Calculated properties

Compound  System  Theory  Remark  ¹⁷O quadrupolar coupling constant C_Q [MHz]  Electric field gradient asymmetry parameter
non-crystalline InGaZnO₄ formed by cooling at 270 kelvin per picosecond  O atom (bonded to 1 In, 1 Ga and 2 Zn; 3.17 Å from the defect) at an O vacancy holding one H (charge +1; as H on metal; the missing O was bonded to 1 In, 1 Ga and 2 Zn; nearest metals Ga at 1.9 Å, Zn at 2.0 Å, In at 2.1 Å, Zn at 2.6 Å and Ga at 3.5 Å)  r²SCAN  such values missed their lab check; a learned potential made the glass  2.70  0.70